Computed values

Calculations on the (001) face of Co3Ga2Ge2 (cobalt gallium germanide) in Immm (terminated by a half layer of Co over Ga) with r2SCAN yield a work function of 4.2 eV.